| formula | system | method | remark | stable charge state q for EF anywhere in the In0.5Ga0.5As band gap [e] |
|---|---|---|---|---|
| interstitial H near the interface of Al2O3 on cation-terminated In0.5Ga0.5As(001) | 0.1 Å into the amorphous Al2O3 from interface 1, the upper cation-terminated (001) face of In0.5Ga0.5As against Al2O3, bonded to 1 O at charge +1, bonded to 1 O at charge -1 | HISS | one site in one model; shallow levels aren't counted | 1 |